Simulation summary

## clean (110)-oriented InP surface, Si atom (in ClH2Si; bonded to 2 H and Cl, and to P of the surface) of reacted SiH2Cl2 (split into ClH2Si (on P) and Cl (on In)), coverage = 0.68/nm2
r2SCAN+rVV10 results
remark: other products may be lower
shortest bond length Si-H: 1.48 Å
longest bond length Si-H: 1.49 Å
bond length Si-Cl: 2.09 Å
bond length Si-P (to the surface): 2.22 Å
height above the adsorbate-free surface's top heavy atom: 1.3 Å

## pristine Ni(111), Si atom (in SiH3; bonded to 3 H, and to 3 Ni of the surface) of the adsorbed product of the step SiH4 → SiH3* + H*, coverage = 1.20/nm2
r2SCAN+rVV10 results
remark: the product may have lower forms
shortest bond length Si-H: 1.48 Å
longest bond length Si-H: 1.71 Å
shortest bond length Si-Ni (to the surface): 2.18 Å
longest bond length Si-Ni (to the surface): 2.21 Å
height above the adsorbate-free surface's top heavy atom: 1.7 Å

## clean m-ZrO2(-111), Si atom (bonded to 3 H and N, and to O of the surface) of intact adsorbed trisilylamine, coverage = 0.75/nm2
r2SCAN+rVV10 results
remark: at best metastable, as a reacted form is lower
shortest bond length Si-H: 1.49 Å
longest bond length Si-H: 1.58 Å
bond length Si-N: 1.93 Å
bond length Si-O (to the surface): 1.72 Å
height above the adsorbate-free surface's top heavy atom: 1.2 Å